First-principles data

crystal	space group	system	method	result
ScZrAg4Ga2	#187	lattice fixed to that of ScZrPd4Ga2	HSEsol	density of states within about 0.2 eV of the Fermi level 0.311 states/eV per atom
Li4CuSi	#123	-	WC	density of states within about 0.2 eV of the Fermi level 0.324 states/eV per atom
BaPdZnIn	#160	lattice fixed to that of BaAuZnIn	TM	density of states within about 0.2 eV of the Fermi level 0.603 states/eV per atom; mean Fermi velocity 4.522 10⁵ m/s
BaMgZnGa2	#119	+1% uniaxial strain parallel to [110]	r²SCAN+D3(BJ)	density of states within about 0.2 eV of the Fermi level 0.413 states/eV per atom; energy relative to the unstrained cell 0.561 meV/atom; uniaxial stress, positive in tension 0.734 GPa
In4PSb3	#160	-	r²SCAN+SOC	density of states within about 0.2 eV of the Fermi level 0.029 states/eV per atom
Ti2MoNi	#225	lattice fixed to that of Ti2MoAl	hybrid DFT (HSE06)	density of states within about 0.2 eV of the Fermi level 0.353 states/eV per atom; spin polarisation near the Fermi level 29.14 %; largest spin moment on one atom 0.935 μB
Mg4AlSn	P4/mmm	-	DFT (r2SCAN)	density of states within about 0.2 eV of the Fermi level 0.333 states/eV per atom; Drude plasma energy (mean over directions) 4.396 eV; Drude plasma energy (in the basal plane) 4.554 eV; Drude plasma energy (along c) 4.061 eV; resistivity times mean free path, ρλ (mean over directions) 19.87 10⁻¹⁶ Ω m²; resistivity times mean free path, ρλ (in the basal plane) 18.89 10⁻¹⁶ Ω m²
iron diboride (FeB2)	#59	-	MS-B86bl	density of states within about 0.2 eV of the Fermi level 0.242 states/eV per atom
Lu2PdAg	#123	lattice fixed to that of Y2PdAg	WC+SOC	density of states within about 0.2 eV of the Fermi level 0.666 states/eV per atom
MoMnFeAl	#99	-	DFT-LDA	density of states within about 0.2 eV of the Fermi level 0.448 states/eV per atom; mean Fermi velocity 2.626 10⁵ m/s
SrIr2As2	#139	-	HSE12s	density of states within about 0.2 eV of the Fermi level 0.337 states/eV per atom
Al3Zn2Sn	#123	-	hybrid DFT (HSE06)	density of states within about 0.2 eV of the Fermi level 0.320 states/eV per atom